DFT results

When the band of the bend of GeH bonded to Ge and two Si (2 modes per cell) at the reacting site before the step Cl* + H* → HCl(g) (at the two atoms of one dimer (Ge-Cl and Ge-H)) on otherwise bare Si(001)-2×1 (supercell cross-section 2.4 nm²) is calculated with rev-vdW-DF2 (remark: not checked against measurements), the surface-normal component of the infrared intensity per cell is 0.0 km/mol.

When the band of the umbrella of CH3 bonded to N (mixed with the antisymmetric deformation of CH3 bonded to Si; 2 modes per cell) at the reacting site before the step O-H* + O-SiMe2(NMe2)* → (O)2SiMe2* + HNMe2 (earlier: SiMe2(NMe2)2 binds at O-H and loses NMe2 as HNMe2) on OH-terminated amorphous SiO2 (4.1 OH nm⁻²) (supercell cross-section 1.5 nm²) is calculated with GGA-PBEsol (remark: not checked against measurements; one small patch, and a learned potential made the glass; rough, from few k-points), the per-cell infrared absorption intensity summed over x and y in the surface plane is 2.9 km/mol.